{"formula": "C28H20N6", "sg": "No. 2", "xc": "r²SCAN+rVV10", "closest C–H contact distance [Å]": 1.08, "closest C–N contact distance [Å]": 1.15, "shortest C–C bond length [Å]": 1.39}
{"formula": "Na3LaU2Se6", "sg": "No. 12", "xc": "r²SCAN+rVV10", "closest U–Se contact distance [Å]": 2.95, "closest La–Se contact distance [Å]": 3.00, "closest Na–Se contact distance [Å]": 3.00}
{"formula": "Ce2NpZrN4", "sg": "No. 10", "xc": "r2SCAN meta-GGA", "closest Zr–N contact distance [Å]": 2.30, "closest Np–N contact distance [Å]": 2.40, "closest Ce–N contact distance [Å]": 2.50}
{"formula": "SrS2", "sg": "No. 15", "xc": "r²SCAN+rVV10", "shortest S–S bond length [Å]": 2.12, "closest Sr–S contact distance [Å]": 3.00}
{"formula": "Y4Cu2ZnGa", "sg": "No. 166", "xc": "r2SCAN meta-GGA", "closest Y–Cu contact distance [Å]": 2.98, "closest Y–Ga contact distance [Å]": 3.05, "closest Y–Zn contact distance [Å]": 3.05}
{"formula": "CdRhTeO6", "sg": "No. 163", "xc": "r2SCAN meta-GGA", "closest Te–O contact distance [Å]": 1.94, "closest Rh–O contact distance [Å]": 1.99, "closest Cd–O contact distance [Å]": 2.32}
{"formula": "LiWF6", "sg": "No. 2", "xc": "r²SCAN+U", "closest W–F contact distance [Å]": 1.89, "closest Li–F contact distance [Å]": 2.00}
{"formula": "Ni3ZnB", "sg": "No. 51", "xc": "r2SCAN meta-GGA", "closest Ni–B contact distance [Å]": 2.11, "shortest Zn–Zn bond length [Å]": 2.49}
{"formula": "Sc2CrAl3", "sg": "No. 194", "xc": "r2SCAN meta-GGA", "closest Cr–Al contact distance [Å]": 2.65, "closest Sc–Al contact distance [Å]": 3.06}
{"formula": "Ba8Cr3N8", "sg": "C2/m", "xc": "r2SCAN meta-GGA", "closest Cr–N contact distance [Å]": 1.70, "closest Ba–N contact distance [Å]": 2.67}
{"formula": "Y6Mn2In", "sg": "No. 71", "xc": "r2SCAN meta-GGA", "shortest Mn–Mn bond length [Å]": 2.51, "closest Y–Mn contact distance [Å]": 2.91, "closest Y–In contact distance [Å]": 3.19}
{"formula": "Ca2SiO4", "sg": "P21/m", "xc": "r2SCAN meta-GGA", "closest Si–O contact distance [Å]": 1.63, "closest Ca–O contact distance [Å]": 2.30}